DFT results

Formula & System & Functional & Energy relative to the P63/m phase [meV atom⁻¹] \\
\hline
beta-silicon nitride & initialized in the P63 phase & MS2 & 0.00 \\